Computed values

Crystal, Symmetry, System, Functional, Thermopower at 300 K for a doping level of 1e+18 cm⁻³ [μV K⁻¹], Thermopower at 300 K for a doping level of 1e+19 cm⁻³ [μV K⁻¹], Thermopower at 300 K for a doping level of 1e+20 cm⁻³ [μV K⁻¹], Thermopower at 300 K for a doping level of 1e+21 cm⁻³ [μV K⁻¹]
Ca2Ta2O7, C2/m, electrons, HSE06 with spin–orbit coupling, -754, -556, -358, -159